Simulation summary

Crystal; Symmetry; Case; Functional; Remark; Volume per atom [Å³/atom]
ordered AgCl0.25I0.75; P3m1; -; PET-MAD-S 1.6+D3(BJ) (machine-learned potential); -; 30.1
BaSrTi2O6; Amm2; +2.4% biaxial strain in the (001) plane; SevenNet-l3i5+D3(BJ) (machine-learned potential); -; 13.0
zinc-blende SiGe; F-43m; at 4 GPa; Tersoff (force field); -; 20.4
Na2FeO2F; P-3m1; -; PBE+U; -; 11.4
Ta5NbRu6; C2/m; at 2 GPa; DFT (PBEsol); -; 15.4
NbSTe; R3m; -; PBE+D3(BJ); -; 22.0
AlBi2FeO6; R3; +3% uniaxial strain along [0001]; WC; not the ground state; 12.0
CoMo2NiSi2; R-3m; -; DFT (PBEsol); -; 14.2
Ba3O9Sn2Zr; P4/mmm; at 4 GPa; DFT (PBEsol); -; 14.0
MoNbS3Se; P3m1; -; GFN1-xTB (tight binding); doubtful: it relaxed to a cell whose proportions differ from the given one's by over 8%; 17.3
RuCoNiAl6; P3m1; -; PET-OMat-S (machine-learned potential); -; 15.7
O6Pb2SbV; Pmm2; -; MACE-MPA-0 (machine-learned potential); -; 15.6